When a nanosheet of Zn2PBr (+1.5% uniaxial strain along a shortest lattice vector, other dimensions held) is calculated with PBEsol, the E_strain is 1.411 meV/atom and the 2D uniaxial stress σ (positive in tension) is 1.002 N/m.